Calculations on an isolated slab of 6 cation layers cleaved from bulk brookite TiO<sub>2</sub> parallel to (210) (indices in the a, b, c = 9.2, 5.4, 5.1 Å setting, adsorbate-free) with one-shot HSE06 on r2SCAN+rVV10 orbitals and geometries (remark: not checked against measurements; these methods wrongly put other TiO2 phases below rutile) yield an energy relative to the bulk rutile (P42/mnm) phase of 106.7 meV per cation and an energy of the crystal that it was cut from relative to the bulk rutile (P42/mnm) phase of -42.7 meV per cation.